DFT results

With phonons alone in PBEsol, at 300 K, we obtain for Ni₃Hg₂S₂ (No. 166) an electron mean free path at 300 K of 9.4 nm.
With HSE06+D3, we obtain for LiCaP (No. 62) a formation energy of -1.27 eV per atom.
Calculations on Ag₃TeI (No. 25) with PBE yield a calculated bandgap of 0.26 eV.
With r2SCAN, we obtain for RbHTe (No. 186) a density of 3.15 g cm⁻³ and a cohesive energy of the solid of 2.40 eV per atom.